First-principles data

Within hybrid DFT (HSE06), AgDyRaS3 (C2/m) (remark: 4f levels left out) is found to have a computed electronic band gap of 1.97 eV.
Within hybrid DFT (HSE06), C5H9Al3FN2O12P3 (P-1) is found to have a computed electronic band gap of 5.85 eV.
Within hybrid DFT (HSE06), Tl2MnSiS4 (C2/c) is found to have a computed electronic band gap of 2.92 eV.
RhSbO4 (Cmmm) was studied in hybrid DFT (HSE06), where its computed electronic band gap equals 1.03 eV.
Within DFT (r2SCAN), AuPd2Sr (R-3m) is found to have a computed electronic band gap of 0.00 eV.
Within hybrid DFT (HSE06), SiS (Cmc21) is found to have a computed electronic band gap of 0.83 eV.
EuSrCs2Sb2 (P-4m2) was studied in hybrid DFT (HSE06), where its computed electronic band gap equals 1.92 eV.
MnNiCsCl6 (C2) was studied in hybrid DFT (HSE06), where its computed electronic band gap equals 1.81 eV.
CrPdF6 (R-3) was studied in hybrid DFT (HSE06), where its computed electronic band gap equals 2.38 eV.
Within hybrid DFT (HSE06), Ti3Se2S4 (P3m1) is found to have a computed electronic band gap of 0.00 eV.
BeTe (R-3m) was studied in hybrid DFT (HSE06), where its computed electronic band gap equals 2.64 eV. As measured, BeTe (zinc blende, F-43m) has a band gap of 2.8 eV (300 K, indirect, optical reflection).
ordered Sn0.5Ge0.5F3 (C2/c) was studied in hybrid DFT (HSE06), where its computed electronic band gap equals 5.86 eV.